Q: What does rev-vdW-DF2 give for SiCl(CH$_{3}$)$_{2}$* dissociation to Si(CH$_{3}$)$_{2}$* + Cl* at the (0001) surface of ruthenium (remark: this method missed its lab check)?
A: The activation energy from the adsorbed reactant is 0.00 eV.

Task: estimate the optB88-vdW//rev-vdW-DF2 result for the elementary step *N$_{2}$H$_{4}$ → 2 *NH$_{2}$ on Mo(110) in the presence of 12.5 preadsorbed NH species per nm² (simulation cell of 1.12 nm² in the surface plane) (remark: the same calculation in rev-vdW-DF2 missed its lab check on clean surfaces' barriers; the barrier may be too high, as the path starts above the reactants' lowest state).
Answer: activation energy from the adsorbed reactant 1.10 eV, reverse barrier referenced to the products adsorbed separately 3.47 eV, saddle-point energy with respect to the gaseous reactant 0.33 eV and ΔΔE_TS (covered − clean, each vs. gas phase) 1.80 eV